DFT results

| Compound | Symmetry | Method | Highest spin magnetic moment among all atomic sites [Bohr magnetons] |
|---|---|---|---|
| triclinic MoSCl3 | #2 | r²SCAN+rVV10 | 0.762 |